Within harmonic transition-state theory on optB88-vdW//rev-vdW-DF2, the surface reaction Si₃H₈* → SiH₃SiH₂SiH₂* + H* on silicon-terminated NiSi₂(111) precovered with 5.2 CH₂CHCH₂/nm² (1.15 nm² cell) (remark: the same calculation in rev-vdW-DF2 missed its lab check on clean surfaces' barriers; the layer has a lower arrangement that the search missed; the surface itself rearranges; the search may have missed a lower arrangement of the layer; the barrier may be too low, as DFT didn't follow the whole path) is found to have a log10 γ (reaction probability per gas-phase collision with the surface, no blocking by the layer, 300 °C) of -16.8.
Within HSE, the point defect Mg(In) in bixbyite In₂O₃ in Ia-3 (on the In site with 6 O neighbours at a mean 2.19 Å, net spin 2 μB at charge +1 and 1 μB at charge 0) (remark: the same atoms are lower as another defect; the host also self-traps holes; such energies were too low in their lab check) is found to have a vertical photoionization energy for hole emission from charge state +1 of 1.58 eV.
The band of the bend of OH bonded to two Hf (the higher in wavenumber of 2 such; 3 modes per cell) at the reacting site before the step N-H* + MoO2Cl2 → N-MoO2Cl* + HCl on aminated monoclinic HfO₂(001) with 3.8 bridging NH₂ and 3.8 bridging OH per nm² (1.1 nm² cell) was studied in r2SCAN+rVV10 (remark: such values missed their lab check in r2SCAN+rVV10), where its ν̃_harm of the band's lowest-wavenumber component equals 1210 cm-1 and its ω_harm (highest mode of the band) equals 1215 cm-1.
Within ωB97M-V//r2SCAN+rVV10, the reaction Sn* + 4 F* + 2 Hacnac(g) → Sn vacancy + SnF2(acnac)2(g) + 2 HF(g) (acnac = 4-iminopent-2-en-2-olate) at a top Sn atom (originally bonded to 6 F) on (001) surface of SnF₄ (1.65 nm² cell) (remark: r2SCAN+rVV10 missed its lab check on which materials etch) is found to have a net reaction energy per atom removed of 3.18 eV.
Within HSE06 ΔSCF on r2SCAN+rVV10 geometries, an F atom (bonded to C, and to Ti of the surface) of intact adsorbed CHF3 on bare anatase TiO2(101) (coverage 0.86 per nm²) (remark: not checked against measurements) is found to have a chemical shift ΔEb of the fluorine 1s binding energy relative to fluorine bonded to carbon in CHF₃ vapour of -1.14 eV.
Within B3LYP-D4/C-PCM with 12 explicit outer waters, the aqueous [Pb(SO₄)(OH)(H₂O)₃]⁻ ion (square pyramidal, singlet, ligand bound by 1 sulfuryl O; ligand, in any protonation state: sulfate) is found to have a mean Pb–O(sulfuryl) bond length of 2.575 Å, a ⟨r(Pb–OOH)⟩ of 2.293 Å, an average lead–water bond length of 2.683 Å, a hydrogen-bond number NHB (donor: solute, acceptor: outer waters) of 5 and a number of hydrogen bonds accepted from outer-sphere water molecules of 10.
B diffusion along the coincident-site Mo(110)/Si₃N₄(0001) heterointerface (β-Si₃N₄) (matched at 15:2 surface cells, rotated by 19.5°, Si3N4 strained by 3.6% and 1.5%) was studied in RPBE (remark: the same calculation in r2SCAN missed its lab check; an idealized interface), where its energy difference between substitutional B and the most stable state of B there equals 0.63 eV.
Bi on C's site in Ti2CN in I41/amd (an ordered alloy) was studied in optB86b-vdW on r2SCAN geometries (remark: not checked against measurements), where its Bi impurity formation energy, referenced to bulk Bi and diamond equals 9.99 eV.
Within TASK on r2SCAN geometries, Si-substituted R3m InGaZnO₄ (Ga-site fraction 4%, dopant density 4.9×10²⁰ cm⁻³) (crystal with Ga and Zn in separate layers, periodic array of neutral dopants, at the undoped r2SCAN lattice, no spin-orbit coupling) (remark: not checked against measurements) is found to have a number of delocalised electrons contributed per dopant of 1.
Within rev-vdW-DF2, adsorbed CH₃ on CoAl(110) (mixed Al/Co termination, CH₂CHCH₂ precoverage 3.3 nm⁻²) (0.91 nm² cell) (remark: this method missed its lab check on clean surfaces) is found to have an adsorption energy, with more negative values meaning stronger binding of -2.29 eV and an adsorption energy difference from the bare surface (positive if weaker) of 0.01 eV.
Zn on Si's site next to interstitial Cr in diamond cubic Si in Fd-3m (net spin 4 μB at charge 0 and 5 μB at charge -1) was studied in r²SCAN, where its mass-weighted displacement ΔQ between charge states 0 and -1 equals 1.17 amu^½ Å and its largest atomic displacement between the 0 and -1 charge states equals 0.07 Å.
Within r2SCAN+rVV10, a shorted MIM structure with nickel-terminated NiAl(001) plates and a (001)-oriented P4mm PbZr₀.₅Ti₀.₅O₃ insulator (17 cation planes thick, ending in (Zr,Ti)O2, ordered alloy, CsCl-type NiAl strained to fit the film, abrupt single-domain model, at the interface that the polarization points away from) (remark: not checked against measurements) is found to have an areal density of O(film)–Ni(electrode) contacts of 12.6 per nm², a min. contact length (film O to electrode Ni) of 1.88 Å, an avg. contact length, film O to electrode Ni of 1.88 Å, an areal density of Zr(film)–Ni(electrode) contacts of 12.6 per nm², a min. contact length (film Zr to electrode Ni) of 2.95 Å and an avg. contact length, film Zr to electrode Ni of 2.95 Å.
The Cl(O)-La(Zr) complex in monoclinic ZrO₂ (charge +2, on the O site with 3 Zr at 2.05 to 2.16 Å, atom: Zr with 6 O at 2.01 to 2.22 Å and 1 Cl at 2.51 Å, 2.4 Å from the defect) was studied in HSE06 ΔSCF on r2SCAN geometries (remark: such values missed their lab check, which had only other elements), where its EB(Zr 3d) − EB(Zr 3d, perfect crystal) equals 0.61 eV.
Within r2SCAN ΔSCF on r2SCAN+rVV10 geometries, an O atom (in CHFeO2; bonded to C and Fe; accepting an H bond from O; one of 2 alike) of the adsorbed product of the step O-Fe(C5H5)* + HCOOH → O-Fe(O2CH)* + CpH (earlier: FeCp2 binds at O-H and loses Cp as CpH) on α-cristobalite SiO2(101) with 4.9 single silanols per nm² (coverage 0.61 per nm²) (remark: not checked against measurements; the product may have lower forms; less sure, as electrons probably drifted into a level that the hole pulls down) is found to have a chemical shift ΔEb of the oxygen 1s binding energy relative to oxygen bonded to carbon in HCOOH vapour of -0.86 eV and an O 1s core-level shift minus its initial-state part, relative to O bonded to C in gas-phase HCOOH of -1.42 eV.
Within RPBE//r2SCAN+rVV10, the ligand transfer F* + TiCl4 → Cl* + TiFCl3, which hands Cl to a top Ga atom (originally bonded to 3 N and 3 F) on GaN(0001) with three F for every four top Ga atoms (1.40 nm² cell) (remark: not checked against measurements; the polar slab has an unscreened field) is found to have an energy of reaction from isolated reactants to desorbed products, with the surface in its most stable structure found of -0.56 eV.
the post-reactive complex for MoO₂I₂ + TiCl₄ → MoO₂ClI + TiCl₃I (ligand exchange, gas phase) (singlet) was studied in PW6B95-D3(BJ)//ωB97X-D3(BJ) (remark: not checked against measurements), where its ΔH(298 K) relative to separated reactants equals -9.9 kJ mol⁻¹.